Simulation summary

am-InGaZnO₄ with a surface OH concentration of 6.9 per nm², surface O atom (bonded to Ga and In, and to Ga of the adsorbate; 0.4 Å below the adsorbate-free surface's top heavy atom) beside the adsorbed product of the step O-GaMe2* + H2O → O-GaMe(OH)* + CH4 (earlier: GaMe3 binds at O-H and loses Me as CH4), adsorption density 0.86 nm⁻² by HSE06 ΔSCF on r²SCAN+rVV10 geometries (remark: its lab check passed, but had no case like this; one small patch, and a learned potential made the glass; the surface is metastable, as it has a lower form; the product may have lower forms) -> O 1s binding energy (referenced to the vacuum level of the adsorbate-free surface, calibrated to one measured line) 535.02 eV, O 1s binding energy shift relative to the substrate peak 0.49 eV
boron nitride in F4̄3m, Frank partial of interstitial type, partial with b = 1/3⟨111⟩ bounding a (111) stacking fault, ξ ∥ ⟨110⟩, lowest-energy core of those found, dipole supercell with cores 12 Å apart by r2SCAN (remark: not checked against measurements; the cell has little or no gap, so it may not be converged) -> d_min(B-N) at the N core 1.46 Å, max. B-N bond length, N core 1.78 Å, d_N-N (N core) 1.31 Å